compound; symmetry; functional; result
ScZrCo₂; No. 225; r2SCAN; "average Bader volume per Sc atom 10.5 Å³; average Bader volume per Zr atom 14.6 Å³; average Bader volume per Co atom 19.4 Å³"
CaTi2Rh2; I4/mmm; r2SCAN; "average Bader volume per Ca atom 14.0 Å³; average Bader volume per Ti atom 11.9 Å³; average Bader volume per Rh atom 29.3 Å³"
BaAg(SO₄)₂; No. 2; r2SCAN; "average Bader volume per Ag atom 15.6 Å³; average Bader volume per Ba atom 23.5 Å³; average Bader volume per S atom 3.5 Å³; average Bader volume per O atom 14.7 Å³"
ScPaGe₂O₈; No. 119; r2SCAN; "average Bader volume per Sc atom 8.5 Å³; average Bader volume per Pa atom 14.4 Å³; average Bader volume per Ge atom 7.9 Å³; average Bader volume per O atom 13.8 Å³"
VMoNi6; Pmm2; r2SCAN; "average Bader volume per V atom 9.2 Å³; average Bader volume per Mo atom 12.7 Å³; average Bader volume per Ni atom 11.3 Å³"
Fe6Co5Ir; Immm; r2SCAN; "average Bader volume per Fe atom 10.7 Å³; average Bader volume per Co atom 11.9 Å³; average Bader volume per Ir atom 18.4 Å³"
Fe5O7F3; Pmn21; r2SCAN+U; "average Bader volume per Fe atom 7.4 Å³; average Bader volume per O atom 12.4 Å³; average Bader volume per F atom 11.8 Å³"
Cr₃GaN; No. 115; r2SCAN; "average Bader volume per Cr atom 11.4 Å³; average Bader volume per Ga atom 18.6 Å³; average Bader volume per N atom 9.8 Å³"